DFT results

Formula  Space group  Case  Theory  Result
ZrNi₂Si  P6₃/mmc  -  r2SCAN meta-GGA  cell parameter a 3.949 Å; c 8.129 Å; calculated density 7.161 g/cm^3; average nearest-neighbor distance 2.445 Å; closest atom–atom distance 2.371 Å
CsAcS₂  R3̄m  (112̄0) surface plane, 6.6 Å slab  r2SCAN+rVV10  γ_surf 0.78 J m-2